Relaxed structures from a DFT study of Si on In's site next to a vacancy of Ga in InGaAs2 (P-4m2); In and Ga in alternate (001) planes (the real alloy is mostly random)

They can include metastable forms, forms that only their symmetry keeps from distorting, and reference structures, such as a clean host or a free molecule. Many lattices were held, and may come from another functional. Learned potentials proposed many of the starting structures, and made any amorphous part.

A supercell with the defect (108 As, 53 Ga, 53 In and 1 Si atoms, charge -2), relaxed in r2SCAN:
215
Lattice="12.459 -12.459 0 12.459 12.459 0 0 0 17.7673" pbc="T T T"
In 8.294 -8.287 0.003
In 12.456 -4.178 0.002
In 16.616 -4.158 0.004
In 8.297 -4.139 -0.001
In 8.264 -0.004 0
In 12.45 0.016 0.005
In 16.635 0.011 0.003
In 20.796 0 0.025
Si 24.856 -0.046 0.01
In 4.158 4.127 0.021
In 8.306 4.156 0.009
In 12.462 4.227 0.025
In 16.609 4.194 0.025
In 4.187 -4.028 0.11
In 4.125 -0.135 0.143
In 12.465 8.464 0.063
As 12.464 -10.562 1.464
As 12.569 10.636 1.547
As 12.459 -6.274 1.598
As 8.301 -6.219 1.612
As 16.614 -6.235 1.608
As 8.324 -2.073 1.612
As 12.467 -2.084 1.599
As 16.606 -2.074 1.604
As 20.741 -2.079 1.607
As 4.15 2.058 1.612
As 8.302 2.077 1.611
As 12.459 2.107 1.601
As 16.607 2.087 1.607
As 20.749 2.088 1.604
As 8.312 6.236 1.611
As 12.489 6.312 1.62
As 16.595 6.257 1.623
As 3.981 -2.093 1.828
Ga 22.9 -2.006 2.83
Ga 6.172 -2.084 2.865
Ga 22.847 2.005 2.914
Ga 14.535 -6.256 2.962
Ga 6.208 -6.208 2.966
Ga 10.381 -6.245 2.955
Ga 10.389 -2.08 2.954
Ga 14.535 -2.088 2.961
Ga 18.678 -2.079 2.961
Ga 2.095 1.917 3.017
Ga 6.219 2.048 2.97
Ga 10.383 2.086 2.96
Ga 14.531 2.071 2.969
Ga 18.676 2.079 2.97
Ga 6.234 6.223 2.962
Ga 10.409 6.272 2.953
Ga 14.546 6.305 3.075
As 2.077 -0.238 4.118
As 14.531 8.489 4.13
As 14.511 -8.355 4.263
As 10.409 -8.349 4.27
As 10.38 -4.163 4.313
As 14.538 -4.168 4.31
As 18.701 -4.156 4.316
As 6.211 -4.136 4.312
As 6.209 -0.025 4.31
As 10.378 0.003 4.315
As 14.533 -0.013 4.315
As 18.693 -0.002 4.318
As 22.872 -0.011 4.317
As 6.225 4.146 4.313
As 14.535 4.138 4.313
As 10.388 4.175 4.308
As 18.686 4.158 4.316
As 10.445 8.373 4.263
In 0.139 0.011 5.83
In 4.031 0.006 5.821
In 12.59 8.291 5.834
In 16.493 8.302 5.824
In 8.325 -8.318 5.894
In 12.47 -8.328 5.912
In 8.276 -4.152 5.904
In 12.457 -4.159 5.918
In 16.621 -4.162 5.918
In 8.274 0.003 5.904
In 12.452 0.005 5.922
In 16.613 0.004 5.923
In 20.793 0.002 5.905
In 4.125 4.121 5.897
In 8.308 4.16 5.915
In 12.466 4.168 5.926
In 16.605 4.168 5.928
In 8.368 8.33 5.873
As 12.46 -10.409 7.512
As 8.308 -6.236 7.517
As 12.458 -6.242 7.522
As 16.61 -6.248 7.515
As 4.142 -2.075 7.473
As 8.295 -2.074 7.524
As 12.456 -2.078 7.529
As 16.617 -2.081 7.529
As 20.779 -2.075 7.519
As 4.148 2.047 7.508
As 8.301 2.079 7.528
As 12.455 2.082 7.534
As 16.615 2.08 7.535
As 20.773 2.076 7.525
As 8.315 6.253 7.511
As 12.454 6.254 7.522
As 16.611 6.26 7.516
As 12.469 10.383 7.471
Ga 10.421 10.38 8.846
Ga 14.535 10.379 8.833
Ga 10.397 -10.392 8.871
Ga 10.378 -6.238 8.877
Ga 14.538 -6.241 8.877
Ga 6.191 -2.079 8.851
Ga 10.369 -2.08 8.876
Ga 14.536 -2.081 8.88
Ga 18.703 -2.083 8.876
Ga 2.077 2.068 8.863
Ga 6.213 2.07 8.872
Ga 10.375 2.075 8.884
Ga 14.534 2.077 8.885
Ga 18.696 2.076 8.883
Ga 6.235 6.224 8.875
Ga 10.389 6.23 8.876
Ga 14.536 6.23 8.87
Ga 18.677 6.229 8.876
As 10.384 -8.316 10.235
As 14.538 -8.317 10.234
As 10.375 -4.157 10.235
As 14.537 -4.159 10.234
As 18.703 -4.153 10.244
As 6.207 -4.143 10.24
As 2.077 -0.01 10.224
As 6.213 -0.006 10.235
As 10.374 -0.004 10.239
As 14.536 -0.003 10.239
As 18.699 -0.005 10.24
As 22.85 -0.01 10.228
As 6.216 4.144 10.244
As 18.695 4.15 10.248
As 10.377 4.153 10.243
As 14.535 4.155 10.24
As 10.389 8.314 10.231
As 14.536 8.315 10.228
In 12.463 -8.303 11.839
In 16.618 -4.153 11.841
In 8.289 -4.142 11.838
In 12.455 -4.147 11.839
In 0.009 -0.004 11.835
In 8.29 0.002 11.844
In 12.454 0.009 11.845
In 16.617 0.008 11.845
In 20.784 0 11.843
In 8.296 4.152 11.848
In 12.466 8.307 11.84
In 8.318 -8.312 11.858
In 4.13 -4.123 11.867
In 4.136 -0.006 11.852
In 4.137 4.126 11.869
In 12.459 4.167 11.851
In 16.611 4.17 11.851
In 8.329 8.326 11.859
As 8.3 -6.222 13.449
As 12.46 -6.225 13.449
As 12.461 -10.384 13.452
As 16.612 -6.233 13.451
As 8.29 -2.071 13.459
As 12.457 -2.07 13.454
As 16.619 -2.073 13.454
As 20.797 -2.052 13.487
As 4.109 -2.049 13.507
As 4.106 2.048 13.5
As 8.289 2.076 13.461
As 12.456 2.085 13.457
As 16.615 2.085 13.457
As 20.787 2.063 13.475
As 8.307 6.236 13.453
As 12.466 6.241 13.464
As 16.606 6.246 13.461
As 12.463 10.386 13.459
Ga 10.414 -10.367 14.829
Ga 6.225 -6.216 14.815
Ga 10.379 -6.216 14.797
Ga 14.536 -6.231 14.804
Ga 6.214 -2.076 14.831
Ga 10.374 -2.071 14.808
Ga 14.537 -2.074 14.81
Ga 18.699 -2.078 14.811
Ga 6.207 2.059 14.826
Ga 10.375 2.08 14.813
Ga 14.535 2.088 14.817
Ga 18.695 2.082 14.812
Ga 6.23 6.222 14.807
Ga 10.384 6.233 14.811
Ga 14.538 6.256 14.839
Ga 14.48 -10.408 14.879
Ga 10.425 10.369 14.852
Ga 14.483 10.371 14.892
As 10.374 -8.286 16.159
As 14.539 -8.299 16.172
As 6.209 -4.155 16.176
As 10.381 -4.15 16.158
As 14.538 -4.155 16.16
As 18.691 -4.157 16.157
As 6.152 -0.004 16.188
As 10.362 0.004 16.166
As 14.543 0.005 16.167
As 18.725 0.002 16.163
As 6.225 4.149 16.164
As 10.388 4.159 16.169
As 14.535 4.163 16.173
As 18.678 4.158 16.162
As 10.406 8.294 16.182
As 14.557 8.305 16.228
As 22.976 0.024 16.267
As 1.913 -0.009 16.351
In 12.453 -8.364 17.758
In 8.312 8.308 17.765
